First-principles data

Task: estimate the r²SCAN result for tetragonal Pt5Zn4Al (#123).
Answer: shear modulus G 75.0 GPa, E 200 GPa, ν 0.33, density 14.8 g/cm³, incompressibility K 197 GPa and universal elastic anisotropy (AU) 0.44